First-principles data

crystal & space group & system & functional & remark & p-orbital spin population in the atom's PAW sphere [electrons] \\
\hline
tetragonal GeO2 & - & aluminum-aluminum pair (Al(Ge)–Al(Ge)), charge 0, spin 1, about Cs symmetry, nucleus: O with 3 Ge at 1.89 to 1.90 Å, 4.84 Å from the atom with the most spin, mean of 2 alike & hybrid DFT (HSE06) & - & 0.024 \\
cubic O3Y2 & - & germanium-aluminum pair (Ge(Y)–Al(Y)), charge 0, spin 1/2, on the Y site with 6 O at a mean 2.28 Å and the Y site with 6 O at a mean 2.28 Å, about C1 symmetry, nucleus: O with 1 Ge at 1.82 Å and 2 Y at 2.25 to 2.32 Å, 1.82 Å from the atom with the most spin & hybrid DFT (HSE06) & this charge is never the stable one & 0.070 \\
HfO4Zr & Pc, No. 7 & vacancy-strontium pair (V(O)–Sr(Hf)), polar orthorhombic phase, Hf and Zr in alternate (001) planes, charge -1, spin 1/2, on the O site with 2 Hf and 1 Zr at a mean 2.11 Å, about C1 symmetry, nucleus: O with 2 Hf at 2.12 to 2.24 Å and 2 Zr at 2.15 to 2.21 Å, 2.21 Å from the atom with the most spin & hybrid DFT (HSE06) & - & 0.006 \\
beta-N4Si3 & - & silver at an interstitial site, charge -2, spin 1/2, about Cs symmetry, nucleus: N with 3 Si at 1.67 to 1.74 Å, 3.98 Å from the atom with the most spin & hybrid DFT (HSE06) & this charge is never the stable one & 0.006 \\
monoclinic O2Zr & - & manganese-on-zirconium substitution, charge +2, spin 1/2, about C1 symmetry, nucleus: O with 1 Mn at 1.87 Å and 2 Zr at 2.10 Å, 1.87 Å from the atom with the most spin & hybrid DFT (HSE06) & the ground state is unsure; may be spin-contaminated & -0.039 \\
θ-Al2O3 & C2/m & Hf on Al's site, charge 0, spin 1/2, on the Al site with 6 O at a mean 1.93 Å, about Cs symmetry, nucleus: O with 3 Al at 1.75 to 1.88 Å, 3.43 Å from the atom with the most spin & hybrid DFT (HSE06) & - & 0.011 \\
beta-Ga2O3 & C2/m & C on O's site next to Ti on Ga's site, charge 0, spin 1/2, on the Ga site with 6 O at a mean 2.00 Å and the O site with 3 Ga at a mean 1.87 Å, about Cs symmetry, nucleus: O with 3 Ga at 1.84 to 1.95 Å, 2.68 Å from the atom with the most spin & hybrid DFT (HSE06) & this charge is never the stable one & 0.035 \\
HfO2 & Pca21 & Al on Hf's site next to a vacancy of O, charge +2, spin 1/2, on the O site with 4 Hf at a mean 2.18 Å, about C1 symmetry, nucleus: O with 1 Al at 1.96 Å and 2 Hf at 2.05 to 2.17 Å, 2.38 Å from the atom with the most spin & hybrid DFT (HSE06) & the electron may be partly the host's own & 0.160 \\
wurtzite GaN & P63mc & Li on Ga's site next to P on N's site, charge +1, spin 1/2, about C1 symmetry, nucleus: N with 1 P at 1.75 Å, 2 Ga at 1.99 to 2.00 Å and 1 Li at 2.00 Å, 1.75 Å from the atom with the most spin & hybrid DFT (HSE06) & this charge is never the stable one & 0.040 \\
rutile (O2Ti) & - & ruthenium-on-titanium substitution, charge 0, spin 1, about D2h symmetry, nucleus: O with 1 Ru at 1.95 Å and 2 Ti at 1.99 Å, 1.95 Å from the atom with the most spin, mean of 2 alike & hybrid DFT (HSE06) & - & 0.070 \\
α-quartz SiO2 & P3221 & B on Si's site next to Hf on Si's site, charge 0, spin 1/2, about C1 symmetry, nucleus: O with 1 B at 1.48 Å and 1 Hf at 2.03 Å, with the most spin & hybrid DFT (HSE06) & - & 0.471 \\
wurtzite AlN & - & tantalum-on-aluminum substitution, charge -1, spin 3/2, about Cs symmetry, nucleus: N with 4 Al at 1.85 to 1.91 Å, 3.53 Å from the atom with the most spin & hybrid DFT (HSE06) & sensitive to the k-mesh & 0.032 \\
wurtzite OZn & - & technetium-on-zinc substitution, charge +3, spin 1, about C3v symmetry, nucleus: O with 1 Tc at 1.98 Å and 3 Zn at 2.09 Å, 1.98 Å from the atom with the most spin & hybrid DFT (HSE06) & - & 0.073 \\
rutile O2Sn & - & indium-indium pair (In(Sn)–In(Sn)), charge 0, spin 1, about Cs symmetry, nucleus: O with 1 Sn at 2.13 Å and 2 In at 2.23 to 2.25 Å, with the most spin & hybrid DFT (HSE06) & - & 0.724 \\
HfSiO4 & I41/amd & Si on Hf's site next to Y on Hf's site, charge 0, spin 1/2, about Cs symmetry, nucleus: O with 1 Si at 1.70 Å and 1 Y at 2.50 Å, with the most spin & hybrid DFT (HSE06) & a lower, rearranged state exists & 0.690 \\
monoclinic GaInO4Zn & P2/m, No. 10 & rhenium-on-gallium substitution, Ga and Zn ordered in rows, charge +2, spin 1, about Cs symmetry, nucleus: O with 1 Re at 1.81 Å and 2 Zn at 2.08 Å, 1.81 Å from the atom with the most spin & hybrid DFT (HSE06) & - & 0.061 \\